Calculated properties

Within evGW0, orthorhombic POClF2 (No. 62) is found to have a calculated electronic band gap of 10.64 eV.
Within HSE06 hybrid DFT, cubic InMg3N (No. 221) is found to have a calculated electronic band gap of 0.00 eV.
Ag3SbTe3 (Pnma) was studied in HSE06 hybrid DFT, where its calculated electronic band gap equals 1.35 eV.
cubic Sn2Dy2O7 (No. 227) was studied in GW (G0W0 from r2SCAN) (remark: 4f levels left out), where its calculated electronic band gap equals 5.22 eV.